Calculated properties

We ran rev-vdW-DF2 on ReSTe (R3m) (+2% biaxial strain in the (0001) plane) and found that its average DOS within approximately ±0.2 eV of the Fermi level is 0.895 states/eV per atom and its Fermi velocity averaged over the Fermi surface is 2.563 10⁵ m/s.